formula; case; theory; remark; molecular adsorption energy (negative if bound) [eV]
clean W(110); "HfCl4 adsorbed on a full inhibitor layer of benzoic acid (bound by PhCOOH → C7H5O2* + ½ H2; 2.0 per nm²), slab cell with a surface area of 1.48 nm²"; optB88-vdW//r²SCAN+rVV10; "not checked against measurements; the inhibitors move aside, over an unknown barrier"; -0.92
clean Cu(111); "tetrakis(dimethylamido)hafnium adsorbed on a full inhibitor layer of octylphosphonic acid (bound by OctPO3H2 → PC8H18O3* + ½ H2; 5.4 per nm²), less one molecule per cell,, slab cell with a surface area of 1.48 nm²"; rev-vdW-DF2//r²SCAN+rVV10; "not checked against measurements; the reference layer relaxed to a lower form"; -0.44
clean (100) surface of TiN; "dicobalt hexacarbonyl tert-butylacetylene adsorbed on a full inhibitor layer of aniline (bound by aniline → C6H6N* + ½ H2; 4.5 per nm²), slab cell with a surface area of 1.78 nm²"; optB88-vdW//r²SCAN+rVV10; not checked against measurements; -0.81
a-HfO2 (6.7 OH/nm²); "GaCl3 adsorbed on a full inhibitor layer of (dimethylamino)trimethylsilane (bound by SiMe3(NMe2) + H* → SiC3H9* + C2H7N; 2.5 per nm²), slab cell with a surface area of 1.19 nm²"; rev-vdW-DF2//r²SCAN+rVV10; "not checked against measurements; one patch of a glass that a learned potential made"; -1.55
a-SiO2 (4.1 OH/nm²); "bis(ethylcyclopentadienyl)ruthenium adsorbed on a full inhibitor layer of phenylphosphonic acid (bound by PhPO3H2 + OH* → PC6H6O3* + H2O; 3.4 per nm²), less one molecule per cell,, slab cell with a surface area of 1.45 nm²"; HSE06-D3(BJ)//r²SCAN+rVV10; "not checked against measurements; one patch of a glass that a learned potential made; the slab has a lower form"; -0.93
clean (110) surface of NiAl; "HfCl4 adsorbed on a full inhibitor layer of butanethiol (bound by BuSH → C4H9S* + ½ H2; 6.5 per nm²), less one molecule per cell,, slab cell with a surface area of 0.92 nm²"; rev-vdW-DF2//r²SCAN+rVV10; "not checked against measurements; the reference layer relaxed to a lower form"; -0.35
a-Al2O3 (7.2 OH/nm²); "H2 adsorbed on a full inhibitor layer of trimethoxy(phenyl)silane (bound by SiPh(OMe)3 + H* → SiC8H11O2* + CH4O; 1.8 per nm²), slab cell with a surface area of 1.11 nm²"; HSE06-D3(BJ)//r²SCAN+rVV10; "r2SCAN+rVV10 missed its lab check on layers' densities and losses; one patch of a glass that a learned potential made; the slab has a lower form"; -0.10
amorphous Si3N4 with 4.3 NH2 and 4.3 NH per nm², carrying the product of N-H* + MoO2(acac)2 → N-MoO2(acac)* + Hacac; H2 adsorbed, 2.33 nm² cell; optB88-vdW//r²SCAN+rVV10; "not checked against measurements; one patch of a glass that a learned potential made; the precursor's own reaction is doubtful; the reference surface relaxed to a lower form; the slab has a lower form"; -0.08
clean Mo(110); "bis(cyclopentadienyl)dihydridomolybdenum adsorbed on a full inhibitor layer of acetic acid (bound by AcOH → C2H3O* + O* + ½ H2; 3.9 per nm²), slab cell with a surface area of 1.54 nm²"; optB88-vdW//r²SCAN+rVV10; not checked against measurements; -0.96
clean Ru(0001); "H2 adsorbed on a full inhibitor layer of butanoic acid (bound by nPrCOOH → C4H7O2* + ½ H2; 6.3 per nm²), slab cell with a surface area of 1.57 nm²"; RPBE//r²SCAN+rVV10; r2SCAN+rVV10 missed its lab check on layers' densities and losses; 0.10
Cu2O(100) with 5.6 bridging OH per nm² (a model of copper's native oxide), carrying the product of Ru(C6H6)(chd) → C12H13Ru* + H* (by C-H scission, and then H2O leaves to the gas, taking the surface's OH with it); H2 adsorbed, slab cell with a surface area of 1.43 nm²; rev-vdW-DF2//r²SCAN+rVV10; "not checked against measurements; the precursor's own reaction is doubtful"; -0.10
native oxide of molybdenum, modeled as amorphous MoO3 with 4.1 OH per nm²; "H2 adsorbed on a full inhibitor layer of butylphosphonic acid (bound by BuPO3H2 + OH* → PC4H10O3* + H2O; 3.4 per nm²), slab cell with a surface area of 1.46 nm²"; HSE06-D3(BJ)//r²SCAN+rVV10; "r2SCAN+rVV10 missed its lab check on layers' densities and losses; one patch of a glass that a learned potential made; the reference surface relaxed to a lower form"; -0.09
hydroxylated rutile SnO2(110), with 4.7 terminal OH and 4.7 bridging OH per nm²; MoO2Cl2 adsorbed, slab cell with a surface area of 1.29 nm²; ωB97M-V//r²SCAN+rVV10; "not checked against measurements; sensitive to the slab's thickness"; -1.08
disordered RuO2 layer on Ru(0001), with 3.8 OH per nm² (a model of ruthenium's native oxide); dimethylbis(methylcyclopentadienyl)hafnium adsorbed, 1.57 nm² cell; r²SCAN+rVV10; "not checked against measurements; one patch of a glass that a learned potential made"; -1.51
Si(100)-(2×1):NH2,H (one pair per dimer, NH2 confined to one side of the dimer row); "bis(ethylcyclopentadienyl)ruthenium adsorbed on a full inhibitor layer of butanethiol (bound by BuSH + NH2* → C4H9S* + NH3; 3.4 per nm²), less one molecule per cell,, slab cell with a surface area of 1.18 nm²"; optB88-vdW//r²SCAN+rVV10; "not checked against measurements; crowded by its periodic images"; -1.45